CaIn2Bi2 (#194) / MACE-MPA-0 (machine-learned potential) / formation enthalpy -0.3 eV/atom
HfTi2Fe3Rh3Ga3 (#44), using the HfTi2Fe3Co3Ga3 cell parameters / DFT-PBEsol / theoretical band gap E_g 0.0 eV
SnS2O8 (#12), at 3 gigapascals / DFT (LDA) / conduction-band effective mass 0.74 m_e
perovskite-type Mn4C (#221) / DFT-PBEsol (remark: doubtful) / formation enthalpy -0.1 eV/atom